Computed values

[BLYP] Al2NP (P3m1), (11-20) surface, 7.0 Å film: VBM depth below vacuum = 4.96 eV
[GGA-PBEsol] TiSiO₄(100) slab (Cmmm, No. 65), 9.4 Å film: VBM depth below vacuum = 7.52 eV
[r²SCAN+rVV10] MoO₃-II (P2₁/m, No. 11), two-dimensional crystal, 1 layer: VBM depth below vacuum = 8.86 eV [observed: MoO3 (Pnma): ionisation energy 9.5 eV]
[LDA] scandium gallium nitride ScGaN₂ (R-3m, No. 166), (10-10)-oriented surface, 5.4 Å film: VBM depth below vacuum = 3.88 eV
[PBE+D3(BJ)] magnesium indium aluminum oxide MgInAlO₄ (R3m, No. 160), (11-20)-oriented surface, 8.3 Å film: VBM depth below vacuum = 5.60 eV
[GGA-PBEsol] indium scandium nitride InScN₂ (Cm, No. 8), (010)-oriented surface, 3.5 Å film: VBM depth below vacuum = 4.37 eV
[GGA-PBEsol] ZnHgSSe(11-20) slab (R3m, No. 160), 6.1 Å film: VBM depth below vacuum = 5.66 eV
[GGA-PBEsol] Ga3Al2Sb5 (Imm2), (100) surface, 8.7 Å film: VBM depth below vacuum = 4.67 eV
[PBE+D3(BJ)] wurtzite AlAs (P63mc), (10-10) surface, 10.5 Å film: VBM depth below vacuum = 5.24 eV [observed: AlAs (F-43m): ionisation energy 6 eV]
[HSE06@PBE] indium aluminum antimonide InAlSb₂ (R3m, No. 160), (11-20)-oriented surface, 11.2 Å film: VBM depth below vacuum = 4.95 eV
[r²SCAN] Ge₂BiSbTe₅(010) slab (Cm, No. 8), 12.1 Å film: VBM depth below vacuum = 4.61 eV
[r²SCAN] indium aluminum oxide InAlO₃ (R3c, No. 161), (11-20)-oriented surface, 10.4 Å film: VBM depth below vacuum = 6.83 eV